DFT results

Within HSE06, the (0 0 1) surface of tetragonal Sr2SbBr (space group I4_1/amd) (10.0 Å thick film) is found to have a γ_surf of 0.3 J/m².
Within HSEsol, the (1 1 0) surface of tetragonal BaCaZn (space group P4/nmm) (10.9 Å thick film) (remark: doubtful: it includes the strain energy of another functional's geometry) is found to have a γ_surf of 0.5 J/m².
Within mBEEF, the (11-20) surface of trigonal InGa3P3Sb (space group P3m1) (4.0 Å thick film) (remark: doubtful: it includes the strain energy of another functional's geometry) is found to have a γ_surf of 0.4 J/m².
Within PBEsol, the (0 0 1) surface of monoclinic NbIr (space group P2_1/m) (9.8 Å thick film) is found to have a γ_surf of 2.5 J/m².
The (100) surface of Fe2TlSe2 (space group I4/mmm) (7.2 Å film) was studied in PBEsol, where its γ_surf equals 0.7 J/m².
Within PBEsol, the (10-10) surface of NbCoP (space group P-62m) (10.4 Å film) is found to have a γ_surf of 2.9 J/m².
The (1 1 0) surface of tetragonal Hf3Mn2Pd (space group P4/mmm) (9.0 Å thick film) was studied in HSE06 (remark: doubtful: it includes the strain energy of another functional's geometry), where its γ_surf equals 0.8 J/m².
Within LDA, the (0 1 0) surface of monoclinic Sn5BiSe6 (space group C2/m) (12.4 Å thick film) (remark: doubtful: it includes the strain energy of another functional's geometry) is found to have a γ_surf of 0.4 J/m².
Within PBEsol, the (11-20) surface of RuIr3 (space group R-3m) (4.0 Å film) is found to have a γ_surf of 3.3 J/m².
Within PET-MAD-S 1.6 (machine-learned potential), the (10-10) surface of trigonal K2AlF6 (space group P-3m1) (9.7 Å thick film) is found to have a γ_surf of 0.3 J/m².
The (0 1 0) surface of monoclinic Na2CN2 (space group C2/m) (19.8 Å thick film) was studied in r2SCAN+rVV10 (remark: doubtful: it includes the strain energy of another functional's geometry), where its γ_surf equals 0.4 J/m².
Within HSE06, the (0 0 1) surface of triclinic LaNiCu2 (space group P-1) (18.0 Å thick film) (remark: doubtful: it includes the strain energy of another functional's geometry) is found to have a γ_surf of 1.2 J/m².